{"formula": "an O vacancy near the interface of monoclinic HfO2(001) on amorphous SiO2", "case": "2.0 Å into the amorphous SiO2 from interface 1, at a site bonded to 2 Si", "xc": "TASK", "remark": "one site in one model; shallow levels aren't counted; a nearby site is lower; a lower state of another sort isn't counted", "most stable charge state for EF at the valence band maximum of monoclinic HfO2 [e]": 2, "lowest-energy charge state with EF at the CBM of monoclinic HfO2 [e]": 0.00}